B2GP-PLYP-D3(BJ)//ωB97X-D3(BJ) run on the gas-phase dissociative electron attachment e⁻ + Ta(NtBu) → Ta⁻ + NtBu (remark: not checked against measurements; an atom's spin-orbit lowering may be too small) finished: thermochemical threshold at 0 K = 6.25 eV